Simulation summary

post-reaction complex for the gas-phase ligand metathesis WCl6 + Al(C2H5)3 → W(C2H5)Cl5 + Al(C2H5)2Cl, spin singlet by ωB97M-V//ωB97X-D3(BJ) (remark: not checked against measurements) -> enthalpy at 298 K relative to the separated reactants -148.5 kJ/mol
reactant complex of the gas-phase abstraction Ru(C2H5)Cp(CO)2 + H → Ru(CH3CH)Cp(CO)2 + H2, calculated as a doublet by PBE0-D3(BJ)//ωB97X-D3(BJ) (remark: not checked against measurements) -> enthalpy at 298 K relative to the separated reactants -1.1 kJ/mol
entrance-channel complex of MoOF4(g) + Si(NH2)4(g) → Mo(OSi(NH2)3)(NH2)F4(g), singlet; second reactant: a molecular model of an amino group; surface modeled: silicon nitride by ωB97M-V//ωB97X-D3(BJ) (remark: not checked against measurements) -> enthalpy at 298 K relative to the separated reactants -67.3 kJ/mol
reactant complex of the gas-phase protolysis CuCl + (CH3)2NNH2 → Cu(CH3N(CH3)NH) + HCl, spin singlet by ωB97M-V//ωB97X-D3(BJ) (remark: not checked against measurements) -> enthalpy at 298 K relative to the separated reactants -160.5 kJ/mol
reactant complex of the gas-phase protolysis MoH2Cp2 + CH3OH → MoH2(CH3O)Cp + CpH, spin singlet by r2SCAN-D4//ωB97X-D3(BJ) (remark: not checked against measurements) -> enthalpy at 298 K relative to the separated reactants -29.2 kJ/mol
product-side complex in the gas-phase protolytic ligand exchange SiH3N(CH3)2 + HCOOH → SiH3OCHO + HN(CH3)2, spin singlet by ωB97M-V//ωB97X-D3(BJ) (remark: not checked against measurements) -> enthalpy at 298 K relative to the separated reactants -75.8 kJ/mol
reactant complex of the gas-phase reaction Al(CH3CH(CH3)O)(CH3)2 + Si(OH)(OSiH3)3 → Al(OSi(OSiH3)3)(CH3CH(CH3)O)(CH3) + CH4, singlet; second reactant: a molecular model of a lone silanol; surface modeled: silica by r2SCAN-D4//ωB97X-D3(BJ) (remark: not checked against measurements) -> enthalpy at 298 K relative to the separated reactants -94.5 kJ/mol
ligand-transfer intermediate in the gas-phase reaction TaI5 + Al(CH3)3 → Ta(CH3)I4 + Al(CH3)2I, total spin 0, having both the existing and the new bonds by PW6B95-D3(BJ)//ωB97X-D3(BJ) (remark: not checked against measurements) -> enthalpy at 298 K relative to the separated reactants -72.5 kJ/mol